DFT results

Task: estimate the a hydrogen-like model (on r2SCAN+rVV10's band mass) result for interstitial H (H(i)) in TiSn7O16 (#5) (remark: a hydrogen-like estimate).
Answer: depth of the hydrogen interstitial donor level below the conduction band edge, from HSE06 0.02 eV and deepest defect level from the nearest band edge (HSE06) 0.02 eV

Task: estimate the the study of a defect in HSE06 (with r2SCAN+rVV10's lattice and size correction) result for interstitial H (H(i)) in Na3O(N3) (#127).
Answer: depth of the hydrogen interstitial donor level below the conduction band edge, from HSE06 0.74 eV, defect acceptor charge transition level (CTL) relative to EV from the HSE06 hybrid functional 2.74 eV, deepest defect level from the nearest band edge (HSE06) 0.74 eV and HSE06 formation energy of H_i⁺ at the VBM (H2 gas reference) -1.73 eV

Task: estimate the a hydrogen-like model (on r2SCAN+rVV10's band mass) result for interstitial H (H(i)) in CdPdSn2O6 (#65) (remark: a hydrogen-like estimate).
Answer: depth of the hydrogen interstitial donor level below the conduction band edge, from HSE06 0.03 eV and deepest defect level from the nearest band edge (HSE06) 0.03 eV

Q: What does the study of a defect in HSE06 (with r2SCAN's lattice and size correction) give for interstitial H (H(i)) in GaVO4 (#152)?
A: The depth of the hydrogen interstitial donor level below the conduction band edge, from HSE06 is 2.11 eV, the deepest defect level from the nearest band edge (HSE06) is 2.11 eV and the HSE06 formation energy of H_i⁺ at the VBM (H2 gas reference) is -2.67 eV.

Task: estimate the the study of a defect in HSE06 (with r2SCAN+rVV10's lattice and size correction) result for interstitial H (H(i)) in MgPdO3 (#148).
Answer: depth of the hydrogen interstitial donor level below the conduction band edge, from HSE06 1.63 eV, deepest defect level from the nearest band edge (HSE06) 1.63 eV and HSE06 formation energy of H_i⁺ at the VBM (H2 gas reference) -1.46 eV

Q: What does the study of a defect in HSE06 (with r2SCAN's lattice and size correction) give for interstitial H (H(i)) in NaCa2Nd5Al4O16 (#25) (remark: 4f levels left out)?
A: The depth of the hydrogen interstitial donor level below the conduction band edge, from HSE06 is 1.06 eV, the defect acceptor charge transition level (CTL) relative to EV from the HSE06 hybrid functional is 3.04 eV, the deepest defect level from the nearest band edge (HSE06) is 1.06 eV and the HSE06 formation energy of H_i⁺ at the VBM (H2 gas reference) is -1.21 eV.

Q: What does a hydrogen-like model (on r2SCAN+rVV10's band mass) give for interstitial H (H(i)) in Al2Ge5O13 (#15) (remark: a hydrogen-like estimate)?
A: The depth of the hydrogen interstitial donor level below the conduction band edge, from HSE06 is 0.03 eV and the deepest defect level from the nearest band edge (HSE06) is 0.03 eV.

Q: What does the study of a defect in HSE06 (with r2SCAN+rVV10's lattice and size correction) give for interstitial H (H(i)) in Be3WN4 (#121)?
A: The depth of the hydrogen interstitial donor level below the conduction band edge, from HSE06 is 0.85 eV, the defect acceptor charge transition level (CTL) relative to EV from the HSE06 hybrid functional is 3.57 eV, the deepest defect level from the nearest band edge (HSE06) is 0.85 eV and the HSE06 formation energy of H_i⁺ at the VBM (H2 gas reference) is -0.93 eV.

Task: estimate the the study of a defect in HSE06 (with r2SCAN+rVV10's lattice and size correction) result for interstitial H (H(i)) in Ge2ON2 (#36).
Answer: depth of the hydrogen interstitial donor level below the conduction band edge, from HSE06 0.72 eV, defect acceptor charge transition level (CTL) relative to EV from the HSE06 hybrid functional 3.88 eV, deepest defect level from the nearest band edge (HSE06) 0.72 eV and HSE06 formation energy of H_i⁺ at the VBM (H2 gas reference) -1.87 eV